Task: estimate the DFT-r2SCAN result for IrNi3SiGe3 (Pm).
Answer: volume 13.6 Å³/atom